compound & case & method & remark & result \\
\hline
reaction CHCC* → CCC* + H* on Si-terminated ZrSi2(021) (axes c < a < b) & - & harmonic transition-state theory on r2SCAN+rVV10//rev-vdW-DF2 & the same calculation in rev-vdW-DF2 missed its lab check on barriers & log10 of the forward rate constant in s⁻¹ at 200 °C -1.5; log10 of the forward rate constant in s⁻¹ at 300 °C 1.1; log10 of the forward rate constant in s⁻¹ at 400 °C 2.9; log10 of the reverse rate constant in s⁻¹ at 300 °C, per site at unit coverages 3.7 \\
RuH(PF2)2(PF3)* → RuH(PF2)2* + PF3* on Ru(0001) & - & harmonic transition-state theory on optB88-vdW//rev-vdW-DF2 & the same calculation in rev-vdW-DF2 missed its lab check on barriers; only an estimate, as no saddle converged & log10 of the forward rate constant in s⁻¹ at 200 °C -0.2; log10 of the forward rate constant in s⁻¹ at 300 °C 2.1; log10 of the forward rate constant in s⁻¹ at 400 °C 3.8; log10 of the reverse rate constant in s⁻¹ at 300 °C, per site at unit coverages 2.4 \\
MoCl5_ads + AlH2_ads → MoCl4_ads + AlH2Cl_ads over Mo(110) & - & harmonic transition-state theory on r2SCAN+rVV10//rev-vdW-DF2 & the same calculation in rev-vdW-DF2 missed its lab check on barriers; only an estimate, as no saddle converged & log10 of the forward rate constant in site⁻¹ s⁻¹ at 200 °C and unit coverages 8.4; log10 of the forward rate constant in site⁻¹ s⁻¹ at 300 °C and unit coverages 9.1; log10 of the forward rate constant in site⁻¹ s⁻¹ at 400 °C and unit coverages 9.6; log10 of the reverse rate constant in s⁻¹ at 300 °C, per site at unit coverages -0.5 \\
the reaction Ti(N(CH3)2)2Cl2* + H* → Ti(N(CH3)2)2Cl* + HCl* on Si-terminated C54-TiSi2(111) & - & harmonic transition-state theory on r2SCAN+rVV10//rev-vdW-DF2 & the same calculation in rev-vdW-DF2 missed its lab check on barriers & log10 of the forward rate constant in site⁻¹ s⁻¹ at 200 °C and unit coverages -7.4; log10 of the forward rate constant in site⁻¹ s⁻¹ at 300 °C and unit coverages -3.7; log10 of the forward rate constant in site⁻¹ s⁻¹ at 400 °C and unit coverages -1.1; log10 of the reverse rate constant in s⁻¹ at 300 °C, per site at unit coverages 8.5 \\
reaction Hf(N(CH3)2)2* → Hf(CH3NCH2)(N(CH3)2)* + H* on Si-terminated HfSi(210) (axes b < c < a) & - & harmonic transition-state theory on RPBE//rev-vdW-DF2 & the barrier may be too low, as DFT didn't follow the whole path & log10 of the forward rate constant in s⁻¹ at 200 °C 6.1; log10 of the forward rate constant in s⁻¹ at 300 °C 7.3; log10 of the forward rate constant in s⁻¹ at 400 °C 8.1; log10 of the reverse rate constant in s⁻¹ at 300 °C, per site at unit coverages 7.8 \\
loss of one I atom from adsorbed AlI3 to the Al/Sc-terminated Al3Sc(111) surface, leaving AlI2* and I* & - & harmonic transition-state theory on r2SCAN+rVV10//rev-vdW-DF2 & the same calculation in rev-vdW-DF2 missed its lab check on barriers & log10 of the forward rate constant in s⁻¹ at 200 °C 10.4; log10 of the forward rate constant in s⁻¹ at 300 °C 10.7; log10 of the forward rate constant in s⁻¹ at 400 °C 11.0; log10 of the reverse rate constant in s⁻¹ at 300 °C, per site at unit coverages 9.9; log10 of the probability of reaction per surface impingement from the gas at 300 °C 0.0 \\
the reaction Al(N(CH3)2)Cl* → AlCl* + N(CH3)2* on Al-terminated Al3Ti(110) & - & harmonic transition-state theory on r2SCAN+rVV10//rev-vdW-DF2 & the same calculation in rev-vdW-DF2 missed its lab check on barriers & log10 of the forward rate constant in s⁻¹ at 200 °C 2.5; log10 of the forward rate constant in s⁻¹ at 300 °C 4.4; log10 of the forward rate constant in s⁻¹ at 400 °C 5.8; log10 of the reverse rate constant in s⁻¹ at 300 °C, per site at unit coverages 8.1 \\
loss of one O atom from adsorbed HCO to the surface, forming CH* and O*, on Al-terminated CuAl2(001) (θ phase) & - & harmonic transition-state theory on r2SCAN+rVV10//rev-vdW-DF2 & the same calculation in rev-vdW-DF2 missed its lab check on barriers & log10 of the forward rate constant in s⁻¹ at 200 °C 6.0; log10 of the forward rate constant in s⁻¹ at 300 °C 7.2; log10 of the forward rate constant in s⁻¹ at 400 °C 8.1; log10 of the reverse rate constant in s⁻¹ at 300 °C, per site at unit coverages -11.6 \\
TaI2* → TaI* + I* on the N-terminated ε-TaN(10-11) surface & - & harmonic transition-state theory on r2SCAN+rVV10//rev-vdW-DF2 & the same calculation in rev-vdW-DF2 missed its lab check on barriers & log10 of the forward rate constant in s⁻¹ at 200 °C 11.4; log10 of the forward rate constant in s⁻¹ at 300 °C 11.6; log10 of the forward rate constant in s⁻¹ at 400 °C 11.8; log10 of the reverse rate constant in s⁻¹ at 300 °C, per site at unit coverages 9.5 \\
CH2OH* → HCHO* + H* on the Mo/N-terminated β-Mo2N(001) surface & - & harmonic transition-state theory on optB88-vdW//rev-vdW-DF2 & the same calculation in rev-vdW-DF2 missed its lab check on barriers; the program warned about an electronic state & log10 of the forward rate constant in s⁻¹ at 200 °C 7.7; log10 of the forward rate constant in s⁻¹ at 300 °C 8.6; log10 of the forward rate constant in s⁻¹ at 400 °C 9.3 \\
the reaction CH3N(CH2)CH3* → CH3N(CH)CH3* + H* on W(110) & - & harmonic transition-state theory on rev-vdW-DF2 & this method missed its lab check on barriers & log10 of the forward rate constant in s⁻¹ at 200 °C 9.1; log10 of the forward rate constant in s⁻¹ at 300 °C 9.8; log10 of the forward rate constant in s⁻¹ at 400 °C 10.3; log10 of the reverse rate constant in s⁻¹ at 300 °C, per site at unit coverages 4.5 \\
bond scission of adsorbed CH3CH2CH that gives CH3CH2C* and H* on platinum (111) & - & harmonic transition-state theory on r2SCAN+rVV10//rev-vdW-DF2 & the same calculation in rev-vdW-DF2 missed its lab check on barriers; the saddle has no imaginary mode on a rigid slab; the saddle is mainly another motion than the bond's breaking & log10 of the forward rate constant in s⁻¹ at 200 °C 11.5; log10 of the forward rate constant in s⁻¹ at 300 °C 11.6; log10 of the forward rate constant in s⁻¹ at 400 °C 11.8; log10 of the reverse rate constant in s⁻¹ at 300 °C, per site at unit coverages 2.1 \\
RuH2(PF3)3* → RuH(PF3)3* + H* on the Al-terminated RuAl(100) surface & - & harmonic transition-state theory on rev-vdW-DF2 & this method missed its lab check on barriers & log10 of the forward rate constant in s⁻¹ at 200 °C 11.2; log10 of the forward rate constant in s⁻¹ at 300 °C 11.5; log10 of the forward rate constant in s⁻¹ at 400 °C 11.7; log10 of the reverse rate constant in s⁻¹ at 300 °C, per site at unit coverages 4.4 \\
the reaction SiI2N(CH3)2* → N(CH3)2* + SiI2* on Si-terminated Mo3Si(110) & - & harmonic transition-state theory on RPBE//rev-vdW-DF2 & - & log10 of the forward rate constant in s⁻¹ at 200 °C 2.6; log10 of the forward rate constant in s⁻¹ at 300 °C 4.2; log10 of the forward rate constant in s⁻¹ at 400 °C 5.3; log10 of the reverse rate constant in s⁻¹ at 300 °C, per site at unit coverages 9.3 \\
the reaction CH3CH2CH2N(CH3)CH3* → CH3CHCH2N(CH3)CH3* + H* on Ni/Si-terminated NiSi(111) & - & harmonic transition-state theory on r2SCAN+rVV10//rev-vdW-DF2 & the same calculation in rev-vdW-DF2 missed its lab check on barriers & log10 of the forward rate constant in s⁻¹ at 200 °C 0.6; log10 of the forward rate constant in s⁻¹ at 300 °C 2.6; log10 of the forward rate constant in s⁻¹ at 400 °C 4.1; log10 of the reverse rate constant in s⁻¹ at 300 °C, per site at unit coverages -3.2; log10 of the probability of reaction per surface impingement from the gas at 300 °C -1.9 \\
CH3CH(CH3)OH* → CH3CH(CH2)OH* + H* on Rh(111) precovered with 9.9 CO/nm² & in-plane cell area 1.01 nm² & harmonic transition-state theory on optB88-vdW//rev-vdW-DF2 & the same calculation in rev-vdW-DF2 missed its lab check on clean surfaces' barriers; may be too fast, as any rise to the separated fragments isn't counted & log10 of the forward rate constant in s⁻¹ at 200 °C 2.6; log10 of the forward rate constant in s⁻¹ at 300 °C 4.3; log10 of the forward rate constant in s⁻¹ at 400 °C 5.5 \\
reaction Al(N(CH3)2)(C2H5)2* → Al(N(CH3)2)(C2H5)* + C2H5* on Al-terminated Al3Ta(110) & - & harmonic transition-state theory on r2SCAN+rVV10//rev-vdW-DF2 & the same calculation in rev-vdW-DF2 missed its lab check on barriers; no saddle was found on the path & log10 of the forward rate constant in s⁻¹ at 200 °C 11.8; log10 of the forward rate constant in s⁻¹ at 300 °C 12.2; log10 of the forward rate constant in s⁻¹ at 400 °C 12.5; log10 of the reverse rate constant in s⁻¹ at 300 °C, per site at unit coverages 12.4; log10 of the probability of reaction per surface impingement from the gas at 300 °C 0.0 \\
the reaction CH2CC* → CH2C* + C* on Ru/Si-terminated CsCl-type RuSi(110) & - & harmonic transition-state theory on RPBE//rev-vdW-DF2 & - & log10 of the forward rate constant in s⁻¹ at 200 °C -7.1; log10 of the forward rate constant in s⁻¹ at 300 °C -3.7; log10 of the forward rate constant in s⁻¹ at 400 °C -1.3; log10 of the reverse rate constant in s⁻¹ at 300 °C, per site at unit coverages 1.6 \\
B2* → 2 B* on Ir(111) & - & harmonic transition-state theory on optB88-vdW//rev-vdW-DF2 & the same calculation in rev-vdW-DF2 missed its lab check on barriers & log10 of the forward rate constant in s⁻¹ at 200 °C 5.5; log10 of the forward rate constant in s⁻¹ at 300 °C 6.8; log10 of the forward rate constant in s⁻¹ at 400 °C 7.7; log10 of the reverse rate constant in s⁻¹ at 300 °C, per site at unit coverages 5.5 \\
the reaction AlH(acac)* → AlH* + acac* on Co(0001) & acac: acetylacetonate & harmonic transition-state theory on r2SCAN+rVV10//rev-vdW-DF2 & the same calculation in rev-vdW-DF2 missed its lab check on barriers & log10 of the forward rate constant in s⁻¹ at 200 °C -4.3; log10 of the forward rate constant in s⁻¹ at 300 °C -1.6; log10 of the forward rate constant in s⁻¹ at 400 °C 0.3; log10 of the reverse rate constant in s⁻¹ at 300 °C, per site at unit coverages 9.6 \\
scission of RhCl3* into RhCl2* and Cl* on Si-terminated MnP-type RhSi(011) (cell axes ordered b < a < c) & - & harmonic transition-state theory on r2SCAN+rVV10//rev-vdW-DF2 & the same calculation in rev-vdW-DF2 missed its lab check on barriers; the barrier may be too low, as DFT didn't follow the whole path; it probably has a faster way to split & log10 of the forward rate constant in s⁻¹ at 200 °C 8.0; log10 of the forward rate constant in s⁻¹ at 300 °C 8.9; log10 of the forward rate constant in s⁻¹ at 400 °C 9.5; log10 of the reverse rate constant in s⁻¹ at 300 °C, per site at unit coverages 1.0; log10 of the probability of reaction per surface impingement from the gas at 300 °C 0.0 \\
Si3H8* → SiH3SiH2SiH2* + H* on the Si-terminated CoSi2(111) surface & - & harmonic transition-state theory on optB88-vdW//rev-vdW-DF2 & the same calculation in rev-vdW-DF2 missed its lab check on barriers; an adsorbed state has a lower form, perhaps behind a barrier; the saddle is mainly another motion than the bond's breaking & log10 of the forward rate constant in s⁻¹ at 200 °C 9.0; log10 of the forward rate constant in s⁻¹ at 300 °C 9.6; log10 of the forward rate constant in s⁻¹ at 400 °C 10.0 \\
the reaction CH3NH2* → CH3NH* + H* on Al/Co-terminated CoAl(110) & - & harmonic transition-state theory on rev-vdW-DF2 & this method missed its lab check on barriers & log10 of the forward rate constant in s⁻¹ at 200 °C 4.9; log10 of the forward rate constant in s⁻¹ at 300 °C 6.3; log10 of the forward rate constant in s⁻¹ at 400 °C 7.3; log10 of the reverse rate constant in s⁻¹ at 300 °C, per site at unit coverages 1.9; log10 of the probability of reaction per surface impingement from the gas at 300 °C -1.5 \\
loss of one H atom from adsorbed CH3CCH2 to the Al/Rh-terminated RhAl(110) surface, leaving CH2CCH2* and H* & - & harmonic transition-state theory on RPBE//rev-vdW-DF2 & - & log10 of the forward rate constant in s⁻¹ at 200 °C 7.4; log10 of the forward rate constant in s⁻¹ at 300 °C 8.3; log10 of the forward rate constant in s⁻¹ at 400 °C 9.0; log10 of the reverse rate constant in s⁻¹ at 300 °C, per site at unit coverages 8.3 \\